{"formula": "CoPt2Cu", "case": "(110) film, about 8 Å thick, with Rh for the outermost Co", "xc": "r2SCAN", "WF [eV]": 5.2}
{"formula": "Cu7PtAu", "sg": "Imm2", "xc": "PBEsol", "mean atomic volume [Å^3/atom]": 12}
{"formula": "Al2Ga3N3As2", "sg": "#5", "xc": "PBEsol", "E_f [eV atom⁻¹]": -0.5}
{"formula": "Pd6InSn7", "sg": "Cm", "xc": "r2SCAN", "crystal density [g/cm3]": 8.896, "avg. NN distance rNN [Å]": 2.716, "cell parameter a [Å]": 19.01, "b-axis length [Å]": 4.266, "c-axis length [Å]": 7.355, "angle between the a and c axes of the conventional cell [°]": 97.41}